Relaxed structures from a DFT study of interstitial Zn at the Al core of the 30° Shockley partial in AlSb (F-43m)

They can include metastable forms and reference structures, such as a clean host or a free molecule. Learned potentials proposed many of the starting structures, and made any amorphous part.

The defect in the dipole's cell (Al288Sb288Zn, charge -2), relaxed in r2SCAN:
577
Lattice="23.3494 -21.4254 1.0394 22.1577 21.4254 -0.9375 0 0 17.4789" pbc="T T T"
Sb 13.608 10.245 -0.405
Al 16.149 11.128 -0.265
Al 31.298 11.156 -0.322
Sb 18.726 6.679 -0.218
Sb 26.312 6.671 -0.18
Al 21.254 7.562 -0.18
Al 28.828 7.558 -0.238
Sb 21.23 10.238 -0.19
Sb 28.795 10.23 -0.237
Al 23.756 11.129 -0.182
Sb 16.179 13.812 -0.232
Al 18.719 14.696 -0.152
Al 26.284 14.703 -0.169
Al 26.387 3.999 -0.123
Sb 23.763 13.804 -0.139
Sb 18.784 17.372 -0.055
Sb 26.32 17.377 -0.082
Al 16.514 0.435 0.028
Al 21.323 18.281 -0.025
Sb 14.043 -0.472 0.059
Al 29.265 -3.111 0.247
Al 14.107 -3.147 0.275
Sb 34.458 -3.9 0.408
Al 11.684 -6.814 0.505
Al 34.442 -6.609 0.517
Sb 11.67 -4.186 0.509
Sb 9.14 -7.618 0.656
Al 6.676 -3.123 0.8
Al 37.02 -3.071 0.917
Sb 6.761 -0.439 1.012
Al 4.295 0.466 1.062
Sb 44.864 -0.463 1.184
Al 42.374 0.448 1.244
Sb 4.61 3.135 1.332
Sb 37.228 -0.417 1.435
Al 7.187 3.991 1.417
Sb 7.239 6.68 1.502
Al 37.592 4.082 1.638
Sb 37.621 6.741 1.666
Al 9.791 7.541 1.691
Sb 12.426 3.055 1.815
Al 32.588 7.621 1.802
Sb 32.569 10.28 1.836
Al 12.341 11.171 1.754
Sb 35.081 3.287 1.865
Al 14.95 3.987 1.94
Sb 14.905 6.672 1.86
Sb 30.097 6.673 1.935
Sb 17.427 10.242 1.932
Al 30.168 3.996 1.994
Sb 22.526 6.672 2.012
Al 17.439 7.562 1.953
Al 25.046 7.56 2.004
Sb 25.014 10.232 1.998
Al 19.96 11.128 1.992
Al 27.533 11.122 1.956
Sb 19.978 13.805 2.035
Sb 27.527 13.791 1.998
Sb 32.766 -0.449 2.116
Sb 20.075 3.113 2.056
Sb 27.658 3.107 2.062
Al 22.594 3.998 2.072
Al 22.508 14.7 2.056
Al 25.088 18.286 2.127
Sb 10.366 -0.655 2.176
Sb 17.743 -0.453 2.249
Sb 25.306 -0.458 2.21
Al 12.75 0.407 2.222
Al 20.239 0.442 2.217
Al 27.817 0.434 2.165
Sb 22.561 17.375 2.15
Sb 20.387 -18.297 2.404
Al 22.911 -17.393 2.368
Sb 22.987 -14.715 2.447
Al 22.988 -6.688 2.445
Sb 22.927 -4.015 2.368
Al 17.866 -3.125 2.386
Al 25.447 -3.128 2.373
Al 17.973 -13.803 2.511
Al 25.518 -13.824 2.458
Sb 17.977 -11.134 2.534
Sb 25.545 -11.145 2.483
Al 28.079 -10.261 2.532
Al 20.493 -10.247 2.485
Sb 20.47 -7.575 2.462
Sb 28.072 -7.581 2.497
Al 15.419 -6.7 2.535
Sb 15.368 -4.03 2.465
Sb 30.565 -4.006 2.472
Al 33.094 -3.076 2.534
Al 30.605 -6.685 2.576
Sb 33.163 -11.182 2.683
Al 12.939 -10.291 2.668
Sb 12.927 -7.637 2.693
Sb 35.713 -7.553 2.735
Al 10.401 -3.231 2.672
Al 35.074 0.731 2.663
Al 7.88 -6.737 2.86
Sb 7.891 -4.082 2.941
Al 38.263 -6.7 2.983
Sb 38.321 -4.018 3.078
Al 40.889 -3.148 3.182
Sb 3.063 -0.456 3.239
Al 8.182 0.421 3.178
Al 0.578 0.456 3.304
Sb 41.166 -0.482 3.426
Al 38.68 0.39 3.572
Sb 8.488 3.08 3.6
Sb 38.807 3.095 3.771
Al 11.07 3.904 3.933
Sb 11.07 6.614 3.906
Al 36.366 7.617 3.869
Sb 33.823 6.835 4.006
Al 13.603 7.548 4.02
Sb 13.609 10.247 3.965
Al 31.309 11.15 4.042
Al 33.858 4.201 4.054
Al 28.832 7.569 4.124
Sb 28.798 10.24 4.129
Al 16.149 11.134 4.106
Sb 16.174 13.819 4.141
Sb 16.258 3.106 4.162
Sb 31.423 3.111 4.179
Al 18.783 3.999 4.221
Al 26.384 3.999 4.239
Sb 18.723 6.676 4.152
Sb 26.318 6.673 4.185
Al 21.251 7.561 4.19
Sb 21.23 10.237 4.178
Al 23.755 11.129 4.187
Sb 23.766 13.804 4.229
Al 18.716 14.696 4.225
Al 26.289 14.703 4.199
Al 31.523 0.416 4.321
Sb 23.873 3.109 4.265
Sb 18.775 17.372 4.329
Sb 26.334 17.378 4.285
Sb 21.529 -0.453 4.402
Sb 29.023 -0.458 4.398
Al 16.445 0.435 4.411
Al 24.031 0.437 4.382
Al 21.315 18.28 4.352
Sb 24.158 -18.29 4.546
Al 21.651 -3.124 4.54
Sb 13.95 -0.473 4.469
Al 19.147 -17.399 4.612
Al 26.702 -17.392 4.561
Sb 26.779 -14.712 4.645
Al 21.732 -13.824 4.641
Sb 24.258 -7.58 4.639
Al 19.203 -6.688 4.646
Sb 19.143 -4.017 4.572
Sb 26.73 -4.022 4.581
Al 14.096 -3.143 4.648
Al 29.254 -3.12 4.622
Sb 19.213 -14.72 4.68
Al 29.324 -13.834 4.716
Sb 21.75 -11.146 4.667
Sb 29.358 -11.146 4.73
Al 24.275 -10.256 4.665
Al 16.717 -10.248 4.729
Sb 16.693 -7.58 4.711
Al 26.786 -6.697 4.667
Sb 14.211 -11.155 4.831
Al 31.899 -10.257 4.844
Sb 31.914 -7.558 4.786
Sb 34.483 -3.908 4.781
Al 11.653 -6.725 4.876
Al 34.449 -6.615 4.887
Sb 11.614 -4.062 4.883
Sb 9.139 -7.615 5.023
Al 6.7 -3.141 5.165
Al 37.063 -3.097 5.269
Sb 6.862 -0.461 5.335
Al 35.102 0.725 5.273
Al 4.374 0.455 5.411
Sb 44.834 -0.464 5.581
Al 42.342 0.446 5.659
Sb 4.624 3.13 5.696
Sb 37.414 -0.473 5.756
Al 7.195 3.992 5.774
Sb 7.243 6.68 5.866
Al 37.605 4.081 5.968
Sb 37.628 6.74 6.03
Al 9.794 7.538 6.06
Al 12.341 11.168 6.125
Sb 12.406 3.051 6.186
Sb 35.113 3.242 6.161
Sb 14.9 6.663 6.231
Al 32.572 7.649 6.214
Sb 32.563 10.302 6.224
Al 14.94 3.975 6.314
Al 30.139 4.015 6.34
Sb 30.084 6.689 6.308
Al 17.435 7.557 6.323
Sb 17.426 10.238 6.3
Al 27.533 11.121 6.326
Sb 20.078 3.114 6.424
Sb 27.638 3.11 6.433
Al 22.596 3.999 6.44
Sb 22.527 6.673 6.38
Al 25.047 7.56 6.37
Sb 25.014 10.232 6.367
Al 19.961 11.123 6.362
Sb 19.983 13.799 6.403
Sb 27.524 13.789 6.37
Al 22.512 14.697 6.424
Sb 32.942 -0.397 6.468
Sb 22.568 17.373 6.516
Al 25.095 18.287 6.492
Sb 17.759 -0.455 6.588
Sb 25.268 -0.462 6.594
Al 12.64 0.402 6.633
Al 20.251 0.443 6.567
Al 27.765 0.437 6.565
Al 22.911 -17.392 6.745
Sb 22.921 -4.017 6.74
Al 17.869 -3.127 6.747
Al 25.439 -3.131 6.745
Sb 20.387 -18.298 6.783
Sb 22.987 -14.714 6.819
Al 25.517 -13.82 6.83
Sb 20.467 -7.576 6.835
Al 22.985 -6.69 6.817
Sb 15.372 -4.032 6.828
Sb 30.584 -3.989 6.838
Al 17.977 -13.801 6.878
Sb 17.977 -11.132 6.905
Sb 25.547 -11.141 6.854
Al 28.082 -10.256 6.904
Al 20.493 -10.247 6.856
Sb 28.08 -7.574 6.867
Al 15.423 -6.701 6.899
Al 30.614 -6.673 6.944
Al 33.116 -3.044 6.887
Al 12.938 -10.287 7.023
Sb 12.928 -7.634 7.025
Sb 33.164 -11.185 7.053
Sb 35.71 -7.558 7.11
Al 10.391 -3.235 7.133
Al 7.878 -6.74 7.231
Sb 7.88 -4.086 7.328
Al 38.258 -6.701 7.363
Sb 38.306 -4.02 7.473
Al 40.867 -3.138 7.561
Sb 10.418 -0.645 7.574
Sb 3.098 -0.455 7.579
Al 8.048 0.445 7.584
Al 0.613 0.454 7.654
Sb 41.061 -0.461 7.83
Al 38.562 0.468 7.986
Sb 8.464 3.092 7.974
Sb 38.786 3.144 8.145
Al 36.362 7.61 8.233
Al 11.06 3.896 8.311
Sb 11.064 6.608 8.279
Sb 13.609 10.242 8.334
Al 33.855 4.076 8.353
Sb 33.844 6.743 8.359
Al 13.599 7.544 8.39
Al 31.293 11.166 8.417
Sb 16.267 3.104 8.531
Sb 31.382 3.137 8.529
Sb 18.726 6.679 8.522
Al 28.821 7.566 8.5
Sb 21.231 10.237 8.55
Sb 28.791 10.236 8.502
Al 16.15 11.126 8.475
Sb 16.18 13.809 8.508
Al 31.582 0.472 8.594
Sb 23.865 3.108 8.638
Al 18.788 4.003 8.59
Al 26.376 4.002 8.613
Sb 26.307 6.674 8.558
Al 21.255 7.562 8.56
Al 23.757 11.128 8.558
Sb 23.764 13.803 8.601
Al 18.72 14.694 8.589
Al 26.285 14.702 8.571
Sb 29.078 -0.45 8.735
Sb 18.786 17.37 8.687
Sb 26.322 17.376 8.659
Al 21.325 18.279 8.716
Sb 14.043 -0.471 8.798
Sb 21.495 -0.455 8.778
Al 16.515 0.435 8.767
Al 23.995 0.435 8.76
Sb 24.17 -18.291 8.914
Al 26.711 -17.393 8.926
Sb 19.132 -4.017 8.943
Sb 26.735 -4.016 8.948
Al 21.641 -3.126 8.911
Al 19.144 -17.394 8.986
Sb 26.783 -14.713 9.011
Al 21.731 -13.822 9.012
Sb 21.752 -11.145 9.037
Al 24.277 -10.255 9.035
Sb 24.262 -7.578 9.008
Al 19.194 -6.689 9.017
Al 26.79 -6.692 9.035
Al 14.107 -3.146 9.014
Al 29.261 -3.116 8.984
Sb 19.211 -14.715 9.051
Al 29.328 -13.84 9.084
Sb 29.358 -11.152 9.099
Al 16.708 -10.253 9.099
Sb 16.683 -7.584 9.083
Sb 34.462 -3.913 9.15
Sb 14.197 -11.152 9.199
Al 31.897 -10.259 9.213
Sb 31.909 -7.561 9.156
Al 11.683 -6.812 9.245
Sb 11.67 -4.185 9.248
Al 34.442 -6.617 9.258
Sb 9.138 -7.61 9.396
Al 6.677 -3.123 9.541
Al 37.024 -3.07 9.652
Sb 6.763 -0.44 9.753
Al 4.297 0.465 9.805
Sb 44.867 -0.465 9.929
Al 42.377 0.445 9.993
Sb 37.198 -0.413 10.117
Sb 4.61 3.134 10.073
Al 7.187 3.99 10.157
Sb 7.239 6.679 10.242
Al 37.576 4.077 10.36
Sb 37.618 6.737 10.402
Al 9.791 7.539 10.43
Sb 35.065 3.265 10.536
Al 32.576 7.638 10.545
Al 12.341 11.165 10.494
Sb 12.427 3.055 10.555
Sb 14.905 6.671 10.6
Sb 32.564 10.293 10.575
Al 14.95 3.986 10.68
Al 30.145 4.01 10.734
Sb 30.087 6.685 10.676
Al 17.439 7.561 10.693
Al 25.045 7.56 10.746
Sb 17.427 10.242 10.673
Sb 25.014 10.232 10.739
Al 19.961 11.127 10.733
Al 27.533 11.123 10.698
Sb 27.527 13.791 10.74
Sb 32.737 -0.455 10.814
Sb 20.075 3.113 10.797
Sb 27.641 3.111 10.801
Al 22.594 3.998 10.814
Sb 22.526 6.672 10.753
Sb 19.979 13.804 10.776
Al 22.509 14.699 10.796
Sb 10.368 -0.655 10.918
Sb 25.279 -0.461 10.944
Al 27.78 0.438 10.901
Sb 22.561 17.374 10.892
Al 25.089 18.285 10.867
Sb 17.744 -0.453 10.989
Al 12.752 0.407 10.962
Al 20.24 0.442 10.958
Sb 20.393 -18.299 11.147
Al 22.916 -17.393 11.11
Sb 22.922 -4.018 11.106
Al 17.867 -3.125 11.125
Al 25.441 -3.131 11.111
Sb 22.988 -14.716 11.188
Al 17.97 -13.805 11.249
Al 25.518 -13.825 11.199
Sb 25.544 -11.147 11.223
Al 20.491 -10.249 11.224
Sb 20.468 -7.577 11.201
Sb 28.069 -7.584 11.237
Al 22.986 -6.69 11.184
Sb 15.368 -4.029 11.205
Sb 30.558 -4.011 11.211
Sb 17.975 -11.136 11.273
Al 28.078 -10.263 11.272
Al 15.419 -6.699 11.275
Al 30.602 -6.689 11.315
Al 33.083 -3.076 11.26
Al 35.05 0.723 11.322
Sb 33.163 -11.185 11.422
Al 12.938 -10.288 11.408
Sb 12.927 -7.635 11.433
Al 10.402 -3.232 11.413
Sb 35.714 -7.561 11.474
Al 7.88 -6.736 11.602
Al 38.262 -6.703 11.722
Sb 7.891 -4.081 11.682
Sb 38.319 -4.023 11.816
Al 40.883 -3.147 11.92
Al 8.184 0.42 11.919
Sb 3.062 -0.457 11.981
Al 0.577 0.454 12.048
Sb 41.127 -0.477 12.159
Al 38.629 0.392 12.271
Sb 8.489 3.079 12.34
Sb 38.793 3.093 12.496
Sb 11.07 6.614 12.646
Al 36.361 7.614 12.603
Al 11.07 3.904 12.673
Al 33.851 4.194 12.712
Sb 33.818 6.83 12.734
Sb 13.609 10.246 12.706
Al 13.603 7.547 12.76
Al 16.148 11.134 12.846
Al 31.309 11.149 12.787
Sb 16.258 3.105 12.903
Sb 31.415 3.106 12.897
Sb 18.723 6.675 12.893
Sb 26.318 6.672 12.928
Al 21.251 7.56 12.931
Al 28.832 7.57 12.871
Sb 21.23 10.236 12.919
Sb 28.798 10.24 12.873
Al 23.756 11.128 12.928
Sb 16.172 13.819 12.881
Al 26.29 14.702 12.94
Al 31.466 0.406 12.983
Sb 23.873 3.108 13.009
Al 18.784 3.998 12.963
Al 26.384 3.998 12.987
Sb 23.767 13.804 12.97
Al 18.714 14.698 12.963
Sb 26.334 17.378 13.026
Sb 21.528 -0.453 13.145
Sb 28.979 -0.464 13.125
Al 24.03 0.436 13.129
Sb 18.771 17.374 13.067
Al 21.311 18.281 13.091
Sb 13.952 -0.473 13.209
Al 16.448 0.435 13.152
Sb 24.158 -18.292 13.289
Al 19.137 -17.404 13.346
Al 26.702 -17.392 13.303
Sb 19.142 -4.018 13.312
Sb 26.722 -4.026 13.32
Al 21.65 -3.125 13.281
Sb 19.209 -14.724 13.418
Sb 26.779 -14.713 13.385
Al 21.728 -13.826 13.38
Sb 21.748 -11.149 13.406
Al 24.272 -10.259 13.404
Sb 24.255 -7.583 13.378
Al 19.202 -6.689 13.386
Al 26.782 -6.7 13.406
Al 14.097 -3.143 13.388
Al 29.245 -3.123 13.357
Al 29.324 -13.835 13.456
Sb 29.357 -11.148 13.469
Al 16.715 -10.25 13.468
Sb 16.692 -7.582 13.45
Sb 31.911 -7.561 13.525
Sb 34.477 -3.916 13.507
Sb 14.209 -11.157 13.57
Al 31.898 -10.259 13.584
Al 11.654 -6.726 13.617
Al 34.447 -6.621 13.622
Sb 11.615 -4.063 13.623
Sb 9.139 -7.615 13.766
Al 6.701 -3.141 13.906
Al 35.073 0.716 13.929
Al 37.054 -3.1 14.004
Sb 6.863 -0.462 14.075
Al 4.375 0.455 14.151
Sb 44.813 -0.462 14.317
Al 42.316 0.445 14.392
Sb 4.625 3.129 14.436
Sb 37.377 -0.47 14.48
Al 7.195 3.992 14.514
Sb 7.243 6.681 14.605
Al 37.594 4.074 14.693
Sb 35.095 3.239 14.84
Sb 37.62 6.734 14.766
Al 9.794 7.539 14.799
Sb 12.406 3.051 14.926
Al 12.34 11.17 14.865
Sb 14.9 6.663 14.971
Sb 30.091 6.679 15.048
Al 32.582 7.631 14.957
Sb 17.426 10.238 15.04
Sb 32.567 10.287 14.964
Sb 32.891 -0.426 15.109
Al 14.94 3.975 15.054
Al 30.158 4.003 15.079
Sb 22.528 6.672 15.121
Al 17.434 7.557 15.062
Al 25.048 7.559 15.113
Sb 25.015 10.231 15.108
Al 19.96 11.124 15.101
Al 27.534 11.12 15.069
Sb 19.982 13.801 15.141
Sb 27.525 13.788 15.112
Sb 20.079 3.114 15.166
Sb 27.651 3.108 15.176
Al 22.598 3.998 15.184
Al 22.51 14.699 15.163
Al 25.094 18.288 15.23
Sb 17.762 -0.456 15.33
Sb 25.276 -0.462 15.34
Al 20.254 0.443 15.311
Al 27.775 0.435 15.32
Sb 22.567 17.374 15.254
Al 12.64 0.402 15.373
Sb 20.374 -18.3 15.521
Al 22.902 -17.394 15.484
Sb 22.922 -4.018 15.481
Al 17.87 -3.127 15.488
Al 25.44 -3.132 15.486
Sb 22.983 -14.716 15.558
Al 17.97 -13.806 15.615
Al 25.514 -13.822 15.57
Sb 17.975 -11.136 15.644
Sb 25.545 -11.143 15.593
Al 28.08 -10.257 15.643
Al 20.491 -10.25 15.595
Sb 20.466 -7.577 15.574
Sb 28.077 -7.576 15.605
Al 15.422 -6.703 15.639
Al 22.985 -6.691 15.557
Sb 15.373 -4.033 15.568
Sb 30.576 -3.991 15.574
Al 33.108 -3.06 15.609
Al 30.612 -6.675 15.682
Sb 33.164 -11.185 15.793
Al 12.939 -10.291 15.763
Sb 12.928 -7.638 15.765
Sb 35.709 -7.555 15.848
Al 10.391 -3.236 15.873
Al 7.879 -6.742 15.973
Al 38.256 -6.697 16.102
Sb 7.881 -4.087 16.068
Sb 38.301 -4.014 16.211
Al 40.863 -3.134 16.3
Sb 10.418 -0.646 16.312
Sb 3.092 -0.454 16.315
Al 8.048 0.445 16.323
Al 0.606 0.455 16.387
Sb 41.034 -0.456 16.568
Al 38.523 0.468 16.727
Sb 8.464 3.092 16.714
Sb 38.759 3.141 16.883
Sb 11.065 6.609 17.018
Al 36.361 7.605 16.973
Zn 34.914 0.918 17.126
Al 11.06 3.897 17.05
Al 33.893 4.025 17.102
Sb 33.855 6.71 17.098
Al 13.599 7.546 17.129
Al 31.656 0.459 17.323
Sb 16.267 3.104 17.27
Sb 31.412 3.117 17.267
Al 18.787 4.003 17.33
Sb 23.874 3.107 17.38
Sb 21.504 -0.454 17.522
Sb 29.122 -0.445 17.477
Al 24.007 0.434 17.507
Sb 24.166 -18.291 17.651
Al 19.126 -17.4 17.724
Al 26.709 -17.392 17.664
Sb 26.782 -14.713 17.75
Sb 24.263 -7.579 17.747
Sb 19.134 -4.017 17.684
Sb 26.739 -4.015 17.688
Al 21.643 -3.126 17.652
Sb 19.204 -14.72 17.789
Al 21.726 -13.825 17.751
Al 29.328 -13.839 17.823
Sb 29.358 -11.15 17.838
Sb 21.75 -11.147 17.776
Al 16.708 -10.255 17.838
Al 24.275 -10.255 17.774
Sb 16.683 -7.585 17.822
Al 19.195 -6.689 17.757
Al 26.791 -6.691 17.775
Sb 14.198 -11.157 17.939
Sb 31.909 -7.558 17.895
Al 31.898 -10.256 17.952
